First-principles data

SrAuSi₃ in I4mm, No. 107, Al on the Si site (AlSi) (5-fold site), 1 in 15 | r2SCAN | ΔE_sub -0.13 eV
Sc₃RuIr₂P₃ in Amm2, No. 38, As on the P site (AsP) (next to 4 Ir, 2 Ru and 3 Sc), 8.33% As | PBEsol | N(E) within ~0.4 eV of E_F 0.463 states/eV per atom